Calculated properties

| Formula | Symmetry | Method | Result |
|---|---|---|---|
| Pa(SO4)2Br | P-3m1, #164 | HSE06 | computed energy gap 2.59 eV |
| CaLa2Sn | P4/mmm | r²SCAN | free-carrier plasma frequency 3.48 eV; Fermi velocity vF (rms) 3.83 ×10⁵ m/s; ρλ 16.6 ×10⁻¹⁶ Ω m²; minimum unscreened plasma frequency 2.69 eV; maximum plasma frequency 3.82 eV; electrical resistivity times electron mean free path (ρ·λ) for transport along the best axis 14.1 ×10⁻¹⁶ Ω m² |
| Sc8IrIn2 | Immm, #71 | r²SCAN | average Bader charge of Sc 1.17 e; average Bader charge of Ir -3.92 e; average Bader charge of In -2.72 e |
| MgMnN2 | R-3m, #166 | r2SCAN shifted to the HSE06 gap | refractive index perpendicular to the c axis at 589 nm 4.15; n (E ∥ c, λ = 589 nm) 3.08 |
| Sr2GaSn2 | C2/m, #12 | r²SCAN | reflectance (λ = 450 nm) 56 %; reflectance (λ = 550 nm) 51 %; reflectance (λ = 633 nm) 48 %; reflectance (λ = 650 nm) 48 % |
| ZrPtGe | F-43m, #216 | r²SCAN | VB1–VB2 splitting 0.00 eV |
| TiCr3Ge2C2 | P3m1, #156 | r²SCAN | E_f -0.26 eV per atom |
| RbNaCuBr4 | P-1, #2 | r2SCAN+rVV10 | ΔE to next VB (same spin) 0.00 eV |